Pt2Nb3V3 (R32); DFT-PBEsol; ΔEf -0.40 eV atom⁻¹